According to r2SCAN+rVV10, SrIn4Se7 [Pmn21, #31] has a 5s orbital population per In atom (occupied states) of 1.0, a mean energy of the filled indium 5s states measured from the valence band edge of -5.74 eV, a 5p orbital population per In atom (occupied states) of 1.6, a 4p orbital population per Se atom (occupied states) of 4.6 and a mean energy of the filled selenium 4p states measured from the valence band edge of -1.88 eV.
At the r2SCAN+rVV10 level, C9H3Cl3O3 [P212121, #19] shows a 2p orbital population per C atom (occupied states) of 2.5, a mean energy of the filled carbon 2p states measured from the valence band edge of -4.65 eV, a 1s orbital population per H atom (occupied states) of 0.7, a mean energy of the filled hydrogen 1s states measured from the valence band edge of -5.24 eV, a 2p orbital population per O atom (occupied states) of 4.5 and a mean energy of the filled oxygen 2p states measured from the valence band edge of -3.11 eV.